Compound  Symmetry  Case  Method  Remark  Result
amorphous phase of InGaZnO<sub>4</sub> (3 K/ps quench)  -  Ga atom (bonded to 4 O; 3.73 Å from the defect) at interstitial H (charge -1; as a hydroxyl; nearest metals Ga at 2.4 Å, Ga at 2.4 Å, In at 2.6 Å, In at 2.7 Å and In at 2.9 Å)  DFT-r2SCAN  not checked against measurements; a learned potential made the glass; metals trap two of the electrons, and in HSE06 such forms are almost never as stable as charge +1; without the cell's charged background, about 0.2 eV higher per unit of positive charge; with the core hole its sign may differ  Ga 1s binding energy shift without final-state effects, relative to the Ga average in the defect-free film 0.10 eV; initial-state contribution to the Ga 1s binding energy shift, referenced to the same atom with no defect present -0.07 eV
gaseous Al(allyl)3  -  name: tris(allyl)aluminium  r²SCAN-D4//ωB97X-D3(BJ)  not checked against measurements  IE_v 7.58 eV; adiabatic IE with rearrangement upon ionization 7.42 eV; EA (adiabatic, to the rearranged anion) 0.47 eV; vertical detachment energy of the rearranged anion 1.34 eV
Ta  Im-3m  free-standing 0.5 nm thick (100) film, 3 atomic layers  DFT-r2SCAN  this method missed its lab check on elements' work functions  work function 3.71 eV
alpha-Al2O3  R-3c  C on Al's site, in its lowest form at each charge  DD-r²SCAN  the supercell may bias an open shell's anisotropy; not checked against measurements  lowest eigenvalue of the elastic dipole tensor in charge state 0 (positive for lattice expansion) -5.9 eV; intermediate eigenvalue of the elastic dipole tensor in charge state 0 (positive for lattice expansion) -5.9 eV; largest principal value of the elastic dipole tensor in charge state 0 (positive for lattice expansion) 9.0 eV
gaseous Pt(PF3)2⁻  -  doublet, anion of: bis(trifluorophosphine)platinum  ωB97X-D3(BJ)  -  net atomic charge of platinum in the Hirshfeld scheme -0.35 e; Hirshfeld charge on each trifluorophosphine ligand -0.33 e; Pt Hirshfeld spin population 0.48; Hirshfeld spin population on each trifluorophosphine ligand 0.26
diamond-cubic germanium  Fd-3m  substitutional boron dopant next to interstitial fluorine, most stable configuration of each charge state  DD-r²SCAN  the pair may not be bound  P<sub>min</sub> (q = -2, E<sub>F</sub> at VBM), lowest principal value of the elastic dipole tensor P<sub>ij</sub> (P > 0 for expansion) -6.6 eV; elastic dipole tensor, middle principal component, q = -2, E<sub>F</sub> at VBM, positive if the defect expands the lattice -6.2 eV; highest principal component of the elastic dipole tensor, P<sub>max</sub> (charge state -2, Fermi level at the valence band maximum, positive for expansion of the host) -5.6 eV
amorphous SiO<sub>2</sub> surface with an OH density of 4.1 nm⁻²  -  reaction [C7H17NO2Si]H* + MoO2Cl2 → [C7H17NO2Si]MoO2Cl* + HCl at a full inhibitor layer of (3-aminopropyl)triethoxysilane (bound by APTES + H* → SiC7H18NO2* + C2H6O; 1.4 per nm²), less one molecule per cell,, surface cell area 1.45 nm²  HSE06-D3(BJ)//r²SCAN+rVV10  not checked against measurements; one patch of a glass that a learned potential made; the slab has a lower form  ΔE‡ relative to the separated reactants 0.12 eV; activation barrier from the adsorbed state 1.35 eV; ΔE, separated reactants → adsorbed products -0.07 eV; ΔE<sub>rxn</sub> (separated reactants → separated products) 0.24 eV
β-Ga2O3  C2/m  In on Ga's site next to interstitial Ga, charge +1, on the Ga site with 6 O at 1.94 to 2.07 Å  DFT-r2SCAN  such values missed their lab check  initial-state shift in O 1s core-electron binding energy (ΔCEBE) from its perfect-crystal value, for a single atom 3.3 Å from the defect center 1.16 eV; initial-state shift in O 1s core-electron binding energy (ΔCEBE) from its perfect-crystal value, for a single atom 3.4 Å from the defect center 0.62 eV; initial-state shift in O 1s core-electron binding energy (ΔCEBE) from its perfect-crystal value, for a single atom 3.6 Å from the defect center 0.76 eV; initial-state shift in O 1s core-electron binding energy (ΔCEBE) from its perfect-crystal value, for a single atom 4.1 Å from the defect center 0.08 eV; initial-state shift in O 1s core-electron binding energy (ΔCEBE) from its perfect-crystal value, for a single atom 4.2 Å from the defect center 0.16 eV
BaTiO<sub>3</sub> perovskite with 1 Ti on Ba sites and 1 barium vacancy per 8 f.u.  -  lowest-energy configuration found, zero stress, space group Pm, pseudocubic axes with a ≤ b ≤ c  PBEsol on r²SCAN+rVV10 geometries  not checked against measurements  site-averaged aa component of the Ba Born effective charge tensor 2.68 e; avg. Ba Born effective charge (BEC, bb component) 2.71 e; average c-axis Born charge of barium 2.98 e; site-averaged aa component of the Ti Born effective charge tensor 6.02 e; avg. Ti Born effective charge (BEC, bb component) 6.04 e; average c-axis Born charge of titanium 4.36 e
bare germanium (001) wafer surface, 2×1 reconstructed  -  reaction GeH4(g) → GeH3* + H* (dissociative adsorption; GeH3 goes to the Sn atom and H to the Ge atom) at neighbouring atoms of two dimers in one row (bare Ge and bare Sn), 2.56 nm² supercell  RPBE//r²SCAN+rVV10  r2SCAN+rVV10 missed its lab check on barriers  activation energy from the adsorbed state 0.58 eV; ΔE<sub>TS</sub> with reactants at infinite separation as reference 0.78 eV; backward reaction barrier 1.28 eV; overall barrier height, largest energy difference between any state and a later, higher one 0.78 eV
hcp Ru  P63/mmc  Al on Ru's site  RPBE  the same calculation in PBEsol missed its lab check  lowest principal elastic dipole moment (positive sign: defect expands the lattice) 0.4 eV; middle principal value of the elastic dipole tensor P<sub>ij</sub> (positive = expands the crystal) 0.4 eV; largest principal value of the elastic dipole tensor (positive for lattice expansion) 3.5 eV
uncharged 180° domain wall in an SnS-type monolayer of SnS  -  at -2% strain along the armchair axis with the other axis held, started between two rows, two walls per 6 cells  r²SCAN+rVV10  not checked against measurements; the wall may be at a saddle, and functionals differ widely  domain wall formation energy (< 0 when stripe domains are lower in energy) 44.42 meV/Å; maximum polar displacement between domain walls normalized to the single-domain value 0.90
GaCl(OCH<sub>2</sub>CF<sub>3</sub>)⁻ formation by electron attachment to gas-phase GaCl<sub>2</sub>(OCH<sub>2</sub>CF<sub>3</sub>) with loss of a neutral chlorine atom  -  -  PBE0-D3(BJ)//ωB97X-D3(BJ)  not checked against measurements  thermochemical threshold at 0 K 1.09 eV
symmetric Σ5 [001] tilt grain boundary on the (310) plane of CsCl-type RuAl containing Co in place of Al  -  solute concentration per unit boundary area: 1.18 nm⁻²  RPBE  not checked against measurements  segregation energy at the most favourable site relative to the corresponding bulk RuAl site, negative if bound -0.44 eV
cubic gallium arsenide  -  rhenium on the gallium site, M<sub>tot</sub> = 1 μ_B at q = +1, M<sub>tot</sub> = 0 μ_B at q = 0  DFT-HSE06  such values missed their lab check  structural relaxation energy of the q = +1 state from the atomic positions of the q = 0 state 0.07 eV; HR factor, q = +1, starting at the q = 0 geometry 3.1; energy of the effective phonon mode at charge +1, 1D configuration coordinate for the +1/0 transition 21 meV; structural relaxation energy of the q = 0 state from the atomic positions of the q = +1 state 0.07 eV; HR factor, q = 0, starting at the q = +1 geometry 3.1; energy of the effective phonon mode at charge 0, 1D configuration coordinate for the +1/0 transition 22 meV
an adatom of Si on free-standing monolayer 2H-WSe2  -  -  r²SCAN+rVV10  such values missed their lab check  double donor level (+/2+) above E<sub>v</sub> -0.06 eV; double donor level (+/2+) below E<sub>c</sub> 1.76 eV; (+2/+1) charge transition level relative to the vacuum level -5.40 eV; donor level (0/+) above E<sub>v</sub> 0.46 eV; donor level (0/+) below E<sub>c</sub> 1.24 eV; (+1/0) charge transition level relative to the vacuum level -4.88 eV